Computed values

Task: estimate the r²SCAN result for a Ga atom (bonded to 5 O; 3.64 Å from the defect) at interstitial H (charge -1; as H on metal; nearest metals Zn at 1.6 Å, Zn at 1.8 Å, Ga at 2.8 Å, Zn at 2.9 Å and Zn at 2.9 Å) in amorphous Ga-Zn mixed oxide with a molar Ga-to-Zn ratio of 1:1 (remark: such values missed their lab check; a learned potential made the glass; usually not the lowest form at this charge).
Answer: quadrupole coupling C_Q of ⁷¹Ga 15.3 MHz and field-gradient asymmetry η 0.66

Q: What does r²SCAN give for an N vacancy near the interface of Si3N4 on the polar faces of GaN (0.8 Å into the GaN from interface 2, the N face, (000-1), of GaN against Si3N4, at a site bonded to 3 Ga + 1 Si, Fermi level at the VBM of GaN, against N2 molecules) (remark: one site in one model; not checked against measurements)?
A: The formation energy (charge +1) is 2.32 eV and the formation energy (charge 0) is 4.41 eV.